Crystal  Space group  Theory  Static dielectric constant κ
orthorhombic InO<sub>6</sub>Y<sub>3</sub>  Cmc2<sub>1</sub>  r2SCAN meta-GGA  15.8